Simulation summary

crystal; case; functional; remark; Fermi-level-independent charge state in the band gap of amorphous In2O3 [e]
Al substituting for In near the a-HfO2/a-In2O3 interface; 6.7 Å into the amorphous In2O3 from interface 1; TASK; "one site in one model; shallow levels aren't counted"; 0.00